With r2SCAN meta-GGA, we obtain for SrMgZn3 [P42/mmc] a Sr-4d N(E$_F$) per eV per Sr atom of 0.95 and a Zn-3d N(E$_F$) per eV per Zn atom of 0.006.